Calculated properties

Q: What does PBE give for a P dopant on an As site (7-fold site) in zirconium diarsenide in Pnma, No. 62 (1 in 16)?
A: The cell parameter a is 6.832 Å, the b lattice parameter is 3.707 Å, the unit cell dimension c is 9.119 Å, the ⟨d⟩ from the doped site to its 7 NNs is 2.849 Å and the ΔV/V (per-atom volumes) is -0.729 %.

Q: What does SevenNet-0 (machine-learned potential) give for a neutral vacancy on the Nb sublattice in niobium monocarbide in P6_3/mmc, No. 194 (36-atom cell, Nb-rich)?
A: The E_f is 3.86 eV.